Sr$_2$Cu (Pnnm, No. 58)
functional: HSE06 hybrid DFT
minimum optical phonon frequency ω$_{min}$ at the Γ point (imaginary modes negative): 36.50 cm⁻¹

CaAg$_2$Sn$_3$ (P6/mmm, No. 191), same cell size and shape as BaAg$_2$Sn$_3$
functional: HSEsol
density of states within about 0.2 eV of the Fermi energy: 0.262 states/eV per atom